Calculations on CrB-type TaB(111) on top of α-GaGeTe(0001) with r2SCAN+rVV10 (remark: this method failed a lab check: work of separation) yield a work of separation of 0.890 J/m².
Calculations on trigonal Sb2Te(0001) on top of γ-Bi2MoO6(100) with r2SCAN+rVV10 (remark: this method failed a lab check: work of separation) yield a work of separation of 0.346 J/m².
Calculations on hexagonal Co(10-10) on top of trigonal La2O2S(01-11) with r2SCAN+rVV10 (remark: this method failed a lab check: work of separation) yield a work of separation of 1.36 J/m².
With r2SCAN+rVV10, we obtain for Cmc21 Ag2GeS3(110) on P42/mnm SnO2(110), fit 2 a work of separation of 1.07 J/m², a shortest distance across of 1.87 Å and an interface dipole of -0.198 eV.
With r2SCAN+rVV10, we obtain for Fm-3m Cu(111) on P-1 Ca2V2O7(001) (remark: this method failed a lab check: work of separation) a work of separation of 0.900 J/m².
With r2SCAN+rVV10, we obtain for Cm ScAl3N4(010) [wurtzite (11-20)] on Pnna SnWO4(010) a work of separation of 0.998 J/m², a shortest distance across of 1.98 Å and an interface dipole of 0.493 eV.
With r2SCAN+rVV10, we obtain for monoclinic InTaO4(010) on top of trigonal Tm2O2S(01-11) a work of separation of 1.41 J/m², a shortest distance across of 2.11 Å and an interface dipole of -0.0286 eV.
Calculations on monoclinic Ni3Sn4(001) on top of cubic PbTiO3(100) with r2SCAN+rVV10 (remark: this method failed a lab check: work of separation) yield a work of separation of 1.25 J/m².
With r2SCAN+rVV10, we obtain for P4/mmm TaRu(101) on Cmc21 WP2(010) a work of separation of 2.96 J/m², a shortest distance across of 2.28 Å and a contact potential of -0.325 eV.
With r2SCAN+rVV10, we obtain for fcc Al(100) on top of perovskite LaLuO3(100) (remark: this method failed a lab check: work of separation) a work of separation of 1.46 J/m².
Calculations on orthorhombic ThS2(001) on top of orthorhombic Ag2GeS3(100) with r2SCAN+rVV10 yield a work of separation of 0.561 J/m², a shortest distance across of 2.43 Å and an interface dipole of -0.847 eV.
Calculations on orthorhombic BiInO3(100) on top of tetragonal AgInS2(110) with r2SCAN+rVV10 yield a work of separation of 1.08 J/m², a shortest distance across of 2.10 Å and an interface dipole of -0.419 eV.